Computed values

Within harmonic transition-state theory on r²SCAN+rVV10//rev-vdW-DF2, the reaction Ir(hfac)(CO)* → Ir(hfac)* + CO* on Ir(100) (hfac: hexafluoroacetylacetonate) (remark: the same calculation in rev-vdW-DF2 missed its lab check on barriers; a bond is so stretched that an adsorbate may be little more than its pieces; the barrier may be far too high, as the path may not begin at the reactant's lowest pose) is found to have a log10 of the forward rate constant in s⁻¹ (200 °C) of 7.7, a log10 of the forward rate constant in s⁻¹ (300 °C) of 8.6 and a log10 of the forward rate constant in s⁻¹ (400 °C) of 9.2. H2* dissociation to 2 H* on Ru(10-15) + 2.4 Me-amd/nm² (1.69 nm² cell, Me-amd: N,N'-dimethylacetamidinate) was studied in harmonic transition-state theory on RPBE//rev-vdW-DF2 (remark: an adsorbed state may be short-lived; it may split as it lands), where its log10 of the forward rate constant in s⁻¹ (200 °C) equals 5.8, its log10 of the forward rate constant in s⁻¹ (300 °C) equals 7.1 and its log10 of the forward rate constant in s⁻¹ (400 °C) equals 8.0.